r2SCAN predicts that HfPd6Al in Cmmm (P4/mmm order) has a calculated electronic band gap of 0.00 eV.

r2SCAN+D3(BJ) predicts that Zr$_2$TaS$_5$Te in Cm, #8 (under biaxial strain of -0.5% in the (001) plane) has a calculated electronic band gap of 0.00 eV.

PBEsol predicts that Ba$_2$ZnF$_6$ in I4/mmm, #139 has a calculated electronic band gap of 4.79 eV.

HSE06 gives La2Si2O7 in C2/m a calculated electronic band gap of 6.16 eV.

r2SCAN predicts that Nb$_3$CrAl$_2$Si$_2$ in P3m1, #156 has a calculated electronic band gap of 0.00 eV.

SCAN+rVV10 gives Ca4BiSe2Cl in I4/mmm a calculated electronic band gap of 1.37 eV.

SCAN+rVV10 gives Hf$_2$Ti$_2$MoIr$_3$ in I$\bar{4}$m2, #119 (under biaxial strain of -0.5% in the (001) plane) a calculated electronic band gap of 0.00 eV.

HSE06 predicts that Sr$_2$CaNP in Imma, #74 has a calculated electronic band gap of 1.32 eV.

PBEsol predicts that Hf3Zr3PtSb2 in P-62m (-0.5% biaxial strain in the (11-20) plane) has a calculated electronic band gap of 0.00 eV.

PBEsol+DMFT gives Fe$_6$Al$_5$Ge in Cmmm, #65 a calculated electronic band gap of 0.00 eV.

PBEsol predicts that Ag$_3$PSe$_4$ in Pmn2$_1$, #31 has a calculated electronic band gap of 0.34 eV.

HISS predicts that FeCo$_4$Ni in P6/mmm, #191 (using the FeCo$_4$Pt cell parameters) has a calculated electronic band gap of 0.00 eV.